DFT results

PET-MAD-S 1.6+D3(BJ) (machine-learned potential) gives Mg₈SeSTe₆ (Pm, monoclinic) (-2% axial strain in the [010] direction) a minimum optical phonon frequency ω_min at the Γ point (imaginary modes negative) of 40.63 cm-1. r2SCAN predicts that FeCo₄Pd (P2/m, monoclinic) has a density ρ of 9.333 g/cm³, a mean NN distance of 2.480 Å, an a-axis length of 4.417 Å, a b-axis lattice constant of 2.575 Å, a cell parameter along the c axis of 6.227 Å and an interaxial angle β in the conventional cell of 90.59 degrees.